First-principles data

| crystal | symmetry | system | functional | remark | result | experiment |
|---|---|---|---|---|---|---|
| SrTi2ZrO6 | P4/mmm | at a pressure of 16 GPa | DFT-r2SCAN | - | electronic density of states near the Fermi level (within about 0.2 eV) 0.450 states/eV per atom; largest atomic spin magnetic moment 0.000 Bohr magnetons | - |
| Cd7Ge | P4/mmm | using the Cd7Sn cell parameters | DFT-r2SCAN | doubtful | electronic density of states near the Fermi level (within about 0.2 eV) 0.395 states/eV per atom | - |
| Li4CuF5 | I4/mmm | - | DFT-r2SCAN | - | electronic density of states near the Fermi level (within about 0.2 eV) 0.051 states/eV per atom | - |
| cubic SrFeO3 | Pm-3m | on the lattice of BaFeO3 | PW91 | - | electronic density of states near the Fermi level (within about 0.2 eV) 0.216 states/eV per atom; spin polarisation near the Fermi level -15.42 %; largest atomic spin magnetic moment 2.962 Bohr magnetons | unstrained SrFeO3 (cubic perovskite, Pm-3m): ordered moment 2.7 μB (for Fe, spiral order, near-stoichiometric oxygen) |
| RePtNiGa | F-43m | - | DFT-PBE | not the ground state | electronic density of states near the Fermi level (within about 0.2 eV) 1.126 states/eV per atom; ⟨v_F⟩ 2.437 10⁵ m/s; spin polarisation near the Fermi level 19.68 %; largest atomic spin magnetic moment 0.761 Bohr magnetons | - |
| Ag3In2Sn | P4/mmm | +0.75% uniaxial strain along [100] | DFT-r2SCAN | - | electronic density of states near the Fermi level (within about 0.2 eV) 0.352 states/eV per atom; strain energy E_s 0.000 meV atom⁻¹; uniaxial stress σ (positive in tension) 0.251 GPa | - |
| AuAgPdSn | P3m1 | using the AuCuPdSn cell parameters | DFT-PBEsol | - | electronic density of states near the Fermi level (within about 0.2 eV) 0.412 states/eV per atom | - |
| HfRuSi | F-43m | using the HfCoSi cell parameters | WC | - | electronic density of states near the Fermi level (within about 0.2 eV) 1.198 states/eV per atom; ⟨v_F⟩ 3.219 10⁵ m/s | - |
| ZrTiSi2 | Pmmn | - | rSCAN | - | electronic density of states near the Fermi level (within about 0.2 eV) 0.371 states/eV per atom | - |
| TaTi3Si4 | Pmmm | uniaxial strain ε = -1.6% along [100] | DFT-PBE | - | electronic density of states near the Fermi level (within about 0.2 eV) 0.568 states/eV per atom | - |
| Mo3C2 | P6_3/mmc | - | SCAN | - | electronic density of states near the Fermi level (within about 0.2 eV) 0.572 states/eV per atom | - |
| Cu6ZnGe | P-6m2 | -0.8% (0001) biaxial strain | DFT-PBEsol | - | electronic density of states near the Fermi level (within about 0.2 eV) 0.296 states/eV per atom; strain energy E_s 1.471 meV atom⁻¹; mean in-plane stress (negative in compression) -2.415 GPa | - |
| RuIr | Pm-3m | using the RuTa cell parameters | DFT (LDA) | - | electronic density of states near the Fermi level (within about 0.2 eV) 2.282 states/eV per atom; ⟨v_F⟩ 2.678 10⁵ m/s; spin polarisation near the Fermi level 6.31 %; largest atomic spin magnetic moment 0.339 Bohr magnetons | - |
| TaIrSi2 | Pmn2_1 | - | DFT-PBE | - | electronic density of states near the Fermi level (within about 0.2 eV) 0.394 states/eV per atom | - |
| TiMg | Pm-3m | - | DFT-r2SCAN | - | electronic density of states near the Fermi level (within about 0.2 eV) 0.755 states/eV per atom; ⟨v_F⟩ 2.307 10⁵ m/s; G_H 38.24 GPa; isotropic Young's modulus in the Voigt–Reuss–Hill (VRH) scheme 97.89 GPa; elastic constant C11 88.91 GPa; elastic constant C12 66.66 GPa | - |
| LiAc4HgGe2 | R-3m | - | WC | - | electronic density of states near the Fermi level (within about 0.2 eV) 0.988 states/eV per atom | - |